| Crystal | Space group | Case | Theory | Calculated direct band gap [eV] |
|---|---|---|---|---|
| Pb2ZrTiO6 | R3m, rhombohedral | -3% strain along the [0001] axis, no transverse cell relaxation | PBEsol | 2.546 |
| Y3InGaN5 | R3m, rhombohedral | - | HSE03 | 2.384 |